bare Ru(0001), reaction GaMe3 → GaMe2* + Me* (dissociative adsorption), 1.01 nm² cell / rev-vdW-DF2//r²SCAN+rVV10 (remark: not checked against measurements) / best-site reaction energy, separated reactants to product (best of the sites found) -2.24 eV